With vdW-DF-cx, we obtain for orthorhombic Pb₈Se₃S₃Te₂ (F222) (remark: doubtful: the gap is so narrow that the bands may be inverted) an electron band mass of 0.15 m0. Calculations on trigonal HfP₂O₆F₂ (P3̄m1) with r²SCAN+D3(BJ) yield an electron band mass of 0.95 m0. With DFT-PBEsol, we obtain for orthorhombic Zn₃SSeTe (Imm2) an electron band mass of 0.11 m0. With r²SCAN+SOC, we obtain for hexagonal BaTlSb (P6₃mc) (remark: doubtful) an electron band mass of 0.35 m0.